formula  space group  theory  σ_abs/V for a small spherical nanoparticle in water at λ = 400–700 nm [μm²/μm³]  σ_abs/V for a small spherical nanoparticle in water at λ = 700–1350 nm [μm²/μm³]
C15 HfCo2  Fd-3m, No. 227  DFT (r2SCAN)  10  3.3
YMg2Ga4  C2/c  DFT (r2SCAN)  11  5.1
Li-Y-Ga compound LiYGa4  P-6m2, No. 187  DFT (r2SCAN)  8.5  1.7
Mg-Cu-Sn compound MgCuSn  P6_3mc, No. 186  DFT (r2SCAN)  14  7.8
sodium manganese osmium oxide (Na2MnOsO6)  I4/m, No. 87  r2SCAN+U  13  9.6
ZrRhB4  Pbam  DFT (r2SCAN)  14  5.7
NiTeSe  P3m1  r2SCAN+rVV10  20  4.0
Ti3SiC  Pnma  DFT (r2SCAN)  13  6.7
Ti-Mn compound Ti4Mn  I4/m, No. 87  DFT (r2SCAN)  9.7  4.8
lanthanum bismuth fluoride (LaBi2F11)  Ibam, No. 72  DFT (r2SCAN)  2.6  20
La-Ni-Pd-Sn compound La3NiPd2Sn3  P-62m, No. 189  DFT (r2SCAN)  14  4.4
Mg-Pt compound MgPt7  Fm-3m, No. 225  DFT (r2SCAN)  16  1.9
Ti4Ge3Si  P2_1/m, No. 11  DFT (r2SCAN)  16  5.3
niobium tungsten boride (NbWB)  Cmcm, No. 63  DFT (r2SCAN)  11  4.5
lanthanum gallium germanide (La8Ga2Ge)  C2/m, No. 12  DFT (r2SCAN)  15  4.2
SrPdCu4  F-43m  DFT (r2SCAN)  22  3.5
Y2NiPt3Ga2  P3m1  DFT (r2SCAN)  23  5.6
Ca-Ir-Ga compound Ca2IrGa  R3m, No. 160  r2SCAN+rVV10  25  13
nickel sulfide (NiS2)  R-3m, No. 166  r2SCAN+rVV10  17  4.0
Mg-Pt-In compound MgPt9In2  P4/mmm, No. 123  DFT (r2SCAN)  12  4.6
PdPt5Ga2  Pbam  DFT (r2SCAN)  9.8  3.4
strontium iridium oxide (Sr2IrO4)  I4/mmm, No. 139  DFT (r2SCAN)  3.3  19
palladium rhodium telluride (Pd3RhTe8)  C2/m, No. 12  r2SCAN+rVV10  15  3.7
SrCu3Al2  Cmcm  DFT (r2SCAN)  20  5.6
Ir-Sn-Bi compound IrSnBi  F-43m, No. 216  DFT (r2SCAN)  18  6.1
hafnium rhodium germanide (HfRh6Ge4)  P-6m2, No. 187  DFT (r2SCAN)  13  4.7
Ag-Al-Sn compound Ag15Al4Sn  P4/mmm, No. 123  DFT (r2SCAN)  23  2.0
Ba2CeFeO6  Fm-3m  r2SCAN+U  5.6  6.3
Pd-Sn compound Pd5Sn  C2/m, No. 12  DFT (r2SCAN)  19  4.2
yttrium ruthenium germanide (Y3RuGe3)  C2/m, No. 12  DFT (r2SCAN)  13  7.2
calcium nickel palladium nitride (Ca2NiPdN)  P4/mmm, No. 123  DFT (r2SCAN)  24  3.8
Sr3Fe2ZrO9  P-3m1  r2SCAN+U  11  13